Nb4BeSi (P4/mcc), (101) surface / r2SCAN meta-GGA / surface energy: 2.67 J m-2
güggenite (Cu₂MgO₃) / r2SCAN meta-GGA / ΔHf: -1.47 eV atom⁻¹
CoGeNi₄O₈ (F4̄3m) / HSE06 hybrid DFT / atomic volume: 9.9 Å3/atom
FeSiV (Pnma) / r2SCAN meta-GGA / shear modulus G: 88 GPa / modulus of elasticity: 225 GPa
(0001) C₆NbPb₃Zr₈ surface (P6₃/mcm) / r2SCAN meta-GGA / surface energy: 1.52 J m-2
B₂HfMnO₆ (R3̄) / r²SCAN+U / ΔHf: -2.94 eV atom⁻¹
B₃CsN₆Ra₄ (Im3̄m) / r2SCAN meta-GGA / bulk modulus B: 59 GPa
Ge₃Zr (Cmcm) / r2SCAN meta-GGA / ρ: 6.99 g cm⁻³ / E_compound − E_competing phases: 99 meV per atom / energy of cohesion: 4.70 eV atom⁻¹ / Fermi-level density of states: 0.24 per eV per atom
I₂OW (P1̄) / r²SCAN+rVV10 (remark: the magnetic order is undecided) / net magnetic moment μ: 0.01 μB/atom
FeInO3 (Pna21) / r2SCAN meta-GGA / energy gain ΔE of the spin-spiral (SS) state vs. the lowest collinear state: 0.0 meV per magnetic atom / fraction of the spin-twist energy cost canceled by competing exchange interactions: 15 % / angle away from parallel or antiparallel alignment for the spiral's nearest rotating spins: 0.00 degrees / spin-spiral twist rate q: 0 ° per nm
AlO₄Sb (Cmmm) / r2SCAN meta-GGA / calculated band-gap energy: 2.70 eV
Tl2CuFeGa2Te6 (P-4m2) / r²SCAN+rVV10 / ΔHf: -0.27 eV atom⁻¹
AgAu₂Ga (Pnma) / r2SCAN meta-GGA / ρ: 13.48 g cm⁻³ / E_compound − E_competing phases: 60 meV per atom / energy of cohesion: 3.23 eV atom⁻¹ / Fermi-level density of states: 0.28 per eV per atom
Al₂C (R3̄m), NM calculation / r2SCAN meta-GGA / ΔHf: -0.03 eV atom⁻¹
La₂O₇W (I4/mcm) / r²SCAN+rVV10 / net magnetic moment μ: 0.00 μB/atom
Be₈CoFe₂Mn (P4̄m2) / r2SCAN meta-GGA / net magnetic moment μ: 0.71 μB/atom